1. Ru_Ni at the Σ5 (310)[001] STGB of CsCl-type NiAl, 1 solute atom per 0.78 nm²: r2SCAN (remark: not checked against measurements) minimum segregation energy over all sites, relative to a substitutional site in bulk NiAl (negative if bound) -0.40 eV